Task: estimate the rVV10 result for AuInSeTe (R3m) (+1.6% uniaxial strain along [0001]).
Answer: calculated band gap E_g 0.00 eV

Task: estimate the r²SCAN+D4 result for SrCdZnAs2 (No. 156) (+2% biaxial strain parallel to (0001)) (remark: without LO-TO splitting).
Answer: highest optical phonon frequency at Γ 182 cm^-1

Q: What does MACE-MPA-0 (machine-learned potential) give for RbLi2CuO2 (No. 107) (remark: doubtful: it relaxed to a cell whose proportions differ from the given one's by over 8%)?
A: The E_form is -1.35 eV per atom.

Q: What does PET-OMAD-S (machine-learned potential) give for In3GaSbAs3 (No. 6)?
A: The cell volume per atom is 28.3 Å3/atom.

Task: estimate the HSE06 hybrid DFT result for Sc2GaAlO6 (No. 8) (uniaxially strained by -3% along [010]) (remark: doubtful: the k-points may have missed a band edge, or a crossing of bands).
Answer: calculated band gap E_g 4.64 eV

Task: estimate the MACE-MPA-0 (machine-learned potential) result for B4P2AsSb (No. 25) (uniaxially strained by +1% along [001]).
Answer: strain energy E_s 0.575 meV/atom and uniaxial stress σ (positive in tension) 1.371 GPa

Task: estimate the MACE-MPA-0 (machine-learned potential) result for WMoO6 (No. 99) ((001) biaxial strain, ε_∥ = +2%, ε_⊥ = 0).
Answer: strain energy E_s 15.85 meV/atom and direction-averaged in-plane stress σ_ip (positive for tension) 8.436 GPa

Q: What does DFT (PBEsol) give for ZnGeO3 ilmenite?
A: The total-energy difference E − E_R3c is -61.10 meV/atom.

Q: What does DFT (PBEsol) give for hexagonal ZnTiO3?
A: The static ε_r is 25.4.
In experiments on it, the static permittivity is 21 (ilmenite, ceramic, microwave, about 10 GHz).

Task: estimate the DFT-LDA result for B3Sb2As (Imm2) (+1.5% biaxial strain in the (001) plane, other dimensions held).
Answer: electron effective mass 0.29 m_e

Q: What does PET-OMAD-S (machine-learned potential) give for Ga4AsPN2 (No. 111)?
A: The cell volume per atom is 15.9 Å3/atom.

Q: What does DFT (PBEsol) give for Hg6ZnSeTe6 (No. 160)?
A: The cell volume per atom is 32.8 Å3/atom.

Task: estimate the rev-vdW-DF2 result for NiBrI (No. 160) (+4.5% biaxial strain parallel to (0001)).
Answer: maximum atom-resolved spin moment 1.249 μB, strain energy E_s 27.38 meV/atom and direction-averaged in-plane stress σ_ip (positive for tension) 3.650 GPa

Task: estimate the PBE+D3(BJ) result for GeInSbSe4 (No. 160).
Answer: cell volume per atom 24.1 Å3/atom

Q: What does r2SCAN meta-GGA give for Cu (Fm-3m)?
A: The transverse elastic wave velocity in the polycrystal is 2.503 km/s and the Debye temperature (elastic) is 371.1 K.
Experiment gives it a transverse speed of sound of 2260 m/s (mean value) and a Debye temperature of 345 K (approximate).

Task: estimate the DFT-LDA result for NbSeTe (No. 156) (remark: doubtful: it includes the strain energy of another functional's geometry).
Answer: ΔE relative to the P-6m2 ordered structure (35% unlike pairs) -1.093 meV/atom

Q: What does vdW-DF-cx give for CoZnO2 (No. 187)?
A: The E_form is -1.13 eV per atom.

Task: estimate the r²SCAN+rVV10 result for Li2H2OS (Pm).
Answer: calculated minimum direct energy gap 3.946 eV

Task: estimate the r2SCAN meta-GGA result for rutile SnO2 (under an applied pressure of 5 GPa).
Answer: elastic constant C33 466.5 GPa and elastic constant C44 103.4 GPa
When SnO2 (cassiterite (rutile structure), P42/mnm) at ambient pressure is measured, the C33 is 449.6 GPa (298 K) and the C44 is 103.1 GPa (298 K).

Task: estimate the GW (G0W0 from PBE) result for YTlBr4 (No. 65) (uniaxially strained by +2.25% along [001]).
Answer: calculated band gap E_g 4.84 eV

Task: estimate the MACE-MPA-0 (machine-learned potential) result for MnFeGa (No. 194).
Answer: elastic constant C44 40.06 GPa

Task: estimate the MACE-MPA-0 (machine-learned potential) result for Pb2GeSi5 (No. 8).
Answer: Voigt–Reuss–Hill shear modulus 15.72 GPa, E_Hill 42.67 GPa, isotropic Poisson ratio (VRH) 0.357, polycrystalline longitudinal sound velocity 3.709 km/s, transverse elastic wave velocity in the polycrystal 1.746 km/s and Debye temperature (elastic) 199.4 K

Task: estimate the MACE-MPA-0 (machine-learned potential) result for Fe2Co4InSi (No. 166) (+3% biaxial strain parallel to (0001)).
Answer: cell volume per atom 12.7 Å3/atom

Q: What does DFT (PBE) give for TiMoGe2 (No. 187) (+1.6% biaxial strain parallel to (0001))?
A: The cell volume per atom is 16.4 Å3/atom.

Task: estimate the HSE06@PBE result for Sn2Ge2SSe3 (No. 6) (shear strain of +3.6% between the [010] and [001] directions).
Answer: calculated band gap E_g 1.07 eV

Q: What does r2SCAN meta-GGA give for CsRbVF6 (No. 63)?
A: The magnetic moment per atom is 0.11 μB/atom.

Task: estimate the PET-OMAD-S (machine-learned potential) result for In2PAs (Pmn21) (+0.75% shear strain between [010] and [001]).
Answer: strain energy E_s 0.127 meV/atom and shear stress τ 0.189 GPa

Q: What does optB86b-vdW give for Li9P2N (No. 166) (+1.5% biaxial strain parallel to (10-10))?
A: The hole effective mass (harmonic mean over directions) is 0.949 m_e.

Task: estimate the PET-MAD-S 1.6+D3(BJ) (machine-learned potential) result for Cd4SeTe3 (R3m).
Answer: cell volume per atom 33.0 Å3/atom

Task: estimate the DFT (PBE) result for Sr2TiNbO6 (No. 123) (+0.8% biaxial strain parallel to (100)).
Answer: lattice parameter c 8.065 angstrom, density 5.268 g cm⁻³, average nearest-neighbour interatomic distance 2.152 angstrom, smallest first-neighbour distance of titanium 1.994 angstrom, longest Ti–neighbour distance in the first coordination sphere 2.019 angstrom and strain component in the direction normal to (100) -0.427 %

Task: estimate the DFT (PBEsol) result for MnAl6 (No. 63) (+1.5% biaxial strain parallel to (001)).
Answer: average DOS within approximately ±0.4 eV of the Fermi level 0.348 states/eV per atom

Q: What does PW91 give for Hf2PtNiGe2 (No. 115) (+1% biaxial strain parallel to (001))?
A: The calculated band gap E_g is 0.32 eV.